{"formula": "Ta2Ni4AlGe5", "sg": "I4/mmm", "xc": "r2SCAN", "density [g/cm³]": 9.968, "mean distance to the nearest neighbour [Å]": 2.564, "lattice constant a [Å]": 4.115, "lattice constant c [Å]": 19.41, "mean distance from Al to its 4 nearest neighbours [Å]": 2.497, "mean distance from Ge to its 4 nearest neighbours [Å]": 2.527}
{"formula": "Cd6S5O", "sg": "R3", "xc": "HSE06", "density [g/cm³]": 4.948, "mean distance to the nearest neighbour [Å]": 2.408, "lattice constant a [Å]": 7.064, "lattice constant c [Å]": 19.82, "mean distance from O to its 4 nearest neighbours [Å]": 2.250, "mean distance from S to its 4 nearest neighbours [Å]": 2.548}
{"formula": "Ti3GaO6", "sg": "R3", "xc": "r2SCAN", "density [g/cm³]": 4.934, "mean distance to the nearest neighbour [Å]": 1.959, "lattice constant a [Å]": 5.079, "mean distance from Ga to its 6 nearest neighbours [Å]": 2.010, "mean distance from Ti to its 6 nearest neighbours [Å]": 2.058}
{"formula": "TaPt4", "sg": "I4/m", "xc": "r2SCAN", "density [g/cm³]": 20.49, "mean distance to the nearest neighbour [Å]": 2.772, "lattice constant a [Å]": 6.300, "lattice constant c [Å]": 3.925, "mean distance from Pt to its 12 nearest neighbours [Å]": 2.806}
{"formula": "CuSbSF2", "sg": "Cmcm", "xc": "HSE06", "density [g/cm³]": 4.746, "mean distance to the nearest neighbour [Å]": 2.142, "lattice constant a [Å]": 3.904, "lattice constant c [Å]": 7.151, "mean distance from Sb to its 8 nearest neighbours [Å]": 2.561}
{"formula": "Sr2UCoO6", "sg": "Fm-3m", "xc": "PBEsol", "remark": "doubtful", "density [g/cm³]": 7.023, "mean distance to the nearest neighbour [Å]": 2.179, "lattice constant a [Å]": 8.130, "mean distance from Sr to its 12 nearest neighbours [Å]": 2.875}
{"formula": "La4PSb3", "sg": "Cmmm", "xc": "r2SCAN", "density [g/cm³]": 5.921, "mean distance to the nearest neighbour [Å]": 3.174, "lattice constant a [Å]": 9.122, "lattice constant b [Å]": 12.88, "lattice constant c [Å]": 4.545, "mean distance from Sb to its 6 nearest neighbours [Å]": 3.250}
{"formula": "Zn4S3Te", "sg": "I-42m", "xc": "PBEsol", "density [g/cm³]": 4.771, "mean distance to the nearest neighbour [Å]": 2.361, "lattice constant a [Å]": 5.535, "lattice constant c [Å]": 11.03, "mean distance from S to its 4 nearest neighbours [Å]": 2.342}
{"formula": "Cs5KH4F2", "sg": "C2/m", "xc": "HSE06", "density [g/cm³]": 3.516, "mean distance to the nearest neighbour [Å]": 2.963, "lattice constant a [Å]": 7.577, "lattice constant b [Å]": 13.09, "lattice constant c [Å]": 7.562, "β of the conventional cell [°]": 110.1}
{"formula": "Zn4TeSe3", "sg": "I4mm", "xc": "r2SCAN+rVV10", "density [g/cm³]": 5.458, "mean distance to the nearest neighbour [Å]": 2.526, "lattice constant a [Å]": 5.802, "lattice constant c [Å]": 11.32, "mean distance from Te to its 4 nearest neighbours [Å]": 2.671, "mean distance from Se to its 4 nearest neighbours [Å]": 2.511}
{"formula": "Ba4SiGe7", "sg": "R3", "xc": "HSE06", "density [g/cm³]": 5.471, "mean distance to the nearest neighbour [Å]": 2.808, "lattice constant a [Å]": 9.750, "lattice constant c [Å]": 12.01, "mean distance from Si to its 3 nearest neighbours [Å]": 2.474, "mean distance from Ge to its 3 nearest neighbours [Å]": 2.548}
{"formula": "Nb6SeS", "sg": "Pm-3", "xc": "r2SCAN", "density [g/cm³]": 8.370, "mean distance to the nearest neighbour [Å]": 2.615, "mean distance from S to its 12 nearest neighbours [Å]": 2.848, "mean distance from Se to its 12 nearest neighbours [Å]": 2.854}
{"formula": "chalcopyrite ZnGeAs2", "sg": "I-42d", "xc": "PBEsol", "density [g/cm³]": 5.326, "mean distance to the nearest neighbour [Å]": 2.441, "lattice constant a [Å]": 5.661, "lattice constant c [Å]": 11.20, "mean distance from Ge to its 4 nearest neighbours [Å]": 2.447, "experimental value": "density = 5.26 g/cm³ (298 K, pycnometry), a = 5.672, c = 11.153 Å (chalcopyrite, 298 K)"}
{"formula": "LaCeCoNiN", "sg": "Imma", "xc": "PBEsol", "density [g/cm³]": 7.769, "mean distance to the nearest neighbour [Å]": 2.317, "lattice constant a [Å]": 7.024, "lattice constant b [Å]": 7.081, "lattice constant c [Å]": 7.060, "mean distance from La to its 2 nearest neighbours [Å]": 2.568}
{"formula": "Ag6SbAsO8", "sg": "P23", "xc": "r2SCAN", "density [g/cm³]": 6.731, "mean distance to the nearest neighbour [Å]": 2.009, "lattice constant a [Å]": 6.213, "mean distance from As to its 4 nearest neighbours [Å]": 1.715}
{"formula": "BaCdCu4O6", "sg": "C2/m", "xc": "r2SCAN", "density [g/cm³]": 6.215, "mean distance to the nearest neighbour [Å]": 2.003, "lattice constant a [Å]": 7.886, "lattice constant b [Å]": 7.132, "lattice constant c [Å]": 6.026, "β of the conventional cell [°]": 109.0}
{"formula": "ZrMn6AlIn4Sn", "sg": "P-6m2", "xc": "r2SCAN", "density [g/cm³]": 7.041, "mean distance to the nearest neighbour [Å]": 2.771, "lattice constant a [Å]": 5.521, "lattice constant c [Å]": 9.164, "mean distance from Sn to its 6 nearest neighbours [Å]": 2.911, "mean distance from In to its 6 nearest neighbours [Å]": 2.844}
{"formula": "BiAs3Te3", "sg": "Cm", "xc": "PBEsol", "density [g/cm³]": 7.145, "mean distance to the nearest neighbour [Å]": 2.838, "mean distance from Bi to its 3 nearest neighbours [Å]": 2.807, "mean distance from As to its 3 nearest neighbours [Å]": 2.829}
{"formula": "Cu5AgAl9", "sg": "C2", "xc": "r2SCAN", "density [g/cm³]": 5.206, "mean distance to the nearest neighbour [Å]": 2.570, "lattice constant a [Å]": 4.723, "lattice constant b [Å]": 13.32, "lattice constant c [Å]": 6.789, "β of the conventional cell [°]": 93.12}
{"formula": "Cr2Pd2Ag3Au", "sg": "Fmmm", "xc": "r2SCAN", "density [g/cm³]": 10.74, "mean distance to the nearest neighbour [Å]": 2.809, "lattice constant a [Å]": 7.872, "lattice constant b [Å]": 8.020, "lattice constant c [Å]": 8.202, "mean distance from Au to its 12 nearest neighbours [Å]": 2.840}
{"formula": "SnGe2SiS8", "sg": "P2", "xc": "HSE06", "density [g/cm³]": 2.998, "mean distance to the nearest neighbour [Å]": 2.199, "lattice constant a [Å]": 5.747, "lattice constant b [Å]": 9.165, "lattice constant c [Å]": 5.768, "β of the conventional cell [°]": 90.00}
{"formula": "Sc3Zr3MnBi2", "sg": "P-62m", "xc": "r2SCAN", "density [g/cm³]": 6.915, "mean distance to the nearest neighbour [Å]": 2.897, "lattice constant a [Å]": 7.785, "lattice constant c [Å]": 4.033, "mean distance from Bi to its 9 nearest neighbours [Å]": 3.118}
{"formula": "La2Pd2Si3Ge", "sg": "Amm2", "xc": "r2SCAN", "density [g/cm³]": 6.716, "mean distance to the nearest neighbour [Å]": 2.654, "lattice constant a [Å]": 4.276, "lattice constant b [Å]": 4.346, "lattice constant c [Å]": 17.23, "mean distance from Ge to its 3 nearest neighbours [Å]": 2.512}
{"formula": "SnPtTe3S", "sg": "P1", "xc": "rev-vdW-DF2", "density [g/cm³]": 7.473, "mean distance to the nearest neighbour [Å]": 2.615, "lattice constant a [Å]": 6.334, "lattice constant b [Å]": 7.913, "lattice constant c [Å]": 7.940, "mean distance from Te to its 3 nearest neighbours [Å]": 2.832}